First-principles data

Task: estimate the LDA result for Hf<sub>2</sub>RuAl<sub>3</sub> [R-3m, No. 166].
Answer: electronic density of states near the Fermi level (within about 0.4 eV) 0.781 states/eV per atom

Task: estimate the PET-OMat-S (machine-learned potential) result for neutral interstitial Al in CoPt<sub>2</sub>Al<sub>4</sub> [R-3m, No. 166] (28-atom supercell, elemental reference states).
Answer: energy of formation 1.31 eV

Q: What does PBEsol give for the (100) surface of VMn2Al5 [I4/mmm] (7.6 Å film)?
A: The mean nearest-neighbour distance is 2.560 Å, the vertical distance between the film's topmost and bottommost nuclei is 5.922 Å and the minimum interatomic distance is 2.492 Å.

Q: What does r2SCAN give for YZn<sub>4</sub>In [Cmmm, No. 65]?
A: The a-axis lattice constant is 5.180 Å, the cell length b is 9.978 Å, the unit-cell edge length c is 4.240 Å, the theoretical density is 7.051 g/cm³, the mean nearest-neighbour distance is 2.680 Å and the mean interatomic distance between indium and its 8 nearest neighbouring atoms is 2.835 Å.